Calculated properties

formula  system  theory  remark  isotropic ²⁹Si hyperfine coupling a [MHz]  axial ²⁹Si hyperfine coupling b (A∥ = a + 2b) [MHz]
beta-SiC  Pt substituting for Si, 3C polytype, charge 0, spin 1, about Cs symmetry, nucleus: Si with 4 C at 1.84 to 1.88 Å, 3.13 Å from the atom with the most spin  HSE06  the ground state is unsure; the isotropic part lacks core polarization  3.98  0.26